Calculated properties

At the PET-OMat-S+D3(BJ) (machine-learned potential) level, orthorhombic Sn₂CaSe₃ [Immm] (+1.5% shear strain between [001] and [010]) shows an E_strain of 0.251 meV per atom and a σ_shear of 0.209 GPa.